DFT results

DFT (r2SCAN) run on B2Mg2MnRh5 in P4/mbm, no. 127 finished: maximum on-site magnetic moment = 3.84 μB, magnetization = 0.00 T, abs((N_↑ − N_↓)/(N_↑ + N_↓)) at EF = 0.0 %, energy change from FM to the most stable non-FM ordering = -80 meV per magnetic atom
an independent-particle absorption spectrum (r2SCAN, shifted to HSE06's gap) run on PbZrS3 in Pnma, gap: HSE06, wavelength: 589, thickness: 500 finished: theoretical optical absorption edge minus bandgap = 0.40 eV, n(589 nm) = 3.87, birefringence Δn at 589 nm = 0.080